Q: What does r²SCAN molecular dynamics give for the recoil ejection of Mo from the surface of clean Mo(110) surface after addition of 1.2 F/nm² (θ = 0° kick along the outward normal to Mo, 8.21 eV, anchored by 10 Mo-Mo and 1 Mo-F bonds, 1.48 Å below the highest atom, 0.84 nm² cell, 0 K, single trajectory)?
A: The maximum force opposing ejection of the Mo atom is 3.90 eV/Å, the Mo height change z − z0 at the peak restoring force is 0.75 Å, the polar emission angle as the Mo comes clear of the surface is 36 °, the parallel kinetic energy E∥ of Mo on clearing the surface is 0.19 eV, the kinetic energy of the substrate when Mo clears the surface is 0.48 eV and the maximum atomic displacement in the slab as the Mo atom clears the surface is 0.22 Å.